{"compound": "near-interface O vacancy with added NH, for a-La₂O₃ on a-SiO₂", "system": "in the amorphous La₂O₃, 1.8 Å away from interface 1", "method": "HSE06", "remark": "one site in one model; the passivant doesn't stay bonded at the defect; this method missed its lab check", "isotropic N-14 hyperfine coupling constant of the atom with the largest spin density, charge state +4 [MHz]": 18.8}
{"compound": "Ga vacancy with added H near the interface of Al₂O₃ on GaN(0001)", "system": "3.4 Å deep in GaN, interface 1, Ga-face (0001) GaN/Al₂O₃", "method": "HSE06", "remark": "one site in one model; this method missed its lab check", "isotropic N-14 hyperfine coupling constant of the atom with the largest spin density, charge state -1 [MHz]": 32.0}
{"compound": "N on O's site with added H near the interface of amorphous Al2O3 on amorphous InGaZn4O7", "system": "2.2 Å into the amorphous InGaZn4O7 from interface 1", "method": "HSE06", "remark": "one site in one model; the passivant doesn't stay bonded at the defect; this method missed its lab check", "isotropic N-14 hyperfine coupling constant of the atom with the largest spin density, charge state +3 [MHz]": 35.5}
{"compound": "an O vacancy with 2 N in place of 2 O beside it near the interface of amorphous Al2O3 on amorphous SiO2", "system": "1.2 Å into the amorphous Al2O3 from interface 1", "method": "HSE06", "remark": "one site in one model; this method missed its lab check", "isotropic N-14 hyperfine coupling constant of the atom with the largest spin density, charge state +1 [MHz]": 32.6}
{"compound": "defect complex of N_O and H near the interface of amorphous Al₂O₃ on amorphous In₃GaZn₂O₈", "system": "in the amorphous In₃GaZn₂O₈, 6.9 Å away from interface 1", "method": "HSE06", "remark": "one site in one model; this method missed its lab check", "isotropic N-14 hyperfine coupling constant of the atom with the largest spin density, charge state +1 [MHz]": 22.0}
{"compound": "an Al vacancy near the interface of SiO2 on the polar faces of Al0.25Ga0.75N", "system": "3.1 Å into the Al0.25Ga0.75N from interface 1, the metal face, (0001), of Al0.25Ga0.75N against SiO2, at a site bonded to 4 N", "method": "HSE06", "remark": "one site in one model; this method missed its lab check", "isotropic N-14 hyperfine coupling constant of the atom with the largest spin density, charge state -1 [MHz]": 15.0}
{"compound": "an N dangling bond (backed by two Si and one Ga) with O in place of the N near the interface of Si3N4 on the polar faces of Al0.25Ga0.75N", "system": "1.4 Å into the amorphous Si3N4 from interface 1, the metal face, (0001), of Al0.25Ga0.75N against Si3N4", "method": "HSE06", "remark": "one site in one model; the defect moves or rebonds away from this site; this method missed its lab check", "isotropic N-14 hyperfine coupling constant of the atom with the largest spin density, charge state +1 [MHz]": 30.7}
{"compound": "an O vacancy with added NH near the interface of amorphous SiO2 on amorphous InGaZnO4", "system": "1.3 Å into the amorphous InGaZnO4 from interface 1", "method": "HSE06", "remark": "one site in one model; the passivant doesn't stay bonded at the defect; the defect moves or rebonds away from this site; this method missed its lab check", "isotropic N-14 hyperfine coupling constant of the atom with the largest spin density, charge state +5 [MHz]": 18.2}
{"compound": "substitutional N at the O site with added H near the interface between amorphous Al₂O₃ and bixbyite In₂O₃(001)", "system": "located in bixbyite-type In₂O₃ at a distance of 2.5 Å from interface 1", "method": "HSE06", "remark": "one site in one model; the passivant doesn't stay bonded at the defect; its depth differs with its charge; this method missed its lab check", "isotropic N-14 hyperfine coupling constant of the atom with the largest spin density, charge state +5 [MHz]": 35.7}
{"compound": "an O vacancy with added N near the interface of amorphous Al2O3 on ZnO(11-20)", "system": "0.5 Å into the ZnO from interface 1", "method": "HSE06", "remark": "one site in one model; the defect moves or rebonds away from this site; its depth differs with its charge; this method missed its lab check", "isotropic N-14 hyperfine coupling constant of the atom with the largest spin density, charge state +4 [MHz]": 46.5}
{"compound": "a Ga vacancy near the interface of pseudomorphic Al0.5Ga0.5N on GaN(0001)", "system": "4.2 Å into the GaN from interface 2, the N face, (000-1), of GaN against Al0.5Ga0.5N, at a site bonded to 4 N", "method": "HSE06", "remark": "one site in one model; this method missed its lab check", "isotropic N-14 hyperfine coupling constant of the atom with the largest spin density, charge state -2 [MHz]": 38.4}
{"compound": "an O vacancy with added N near the interface of amorphous Hf0.5Zr0.5O2 on amorphous SiO2", "system": "1.2 Å into the amorphous Hf0.5Zr0.5O2 from interface 1", "method": "HSE06", "remark": "one site in one model; the defect moves or rebonds away from this site; this method missed its lab check", "isotropic N-14 hyperfine coupling constant of the atom with the largest spin density, charge state +4 [MHz]": 12.9}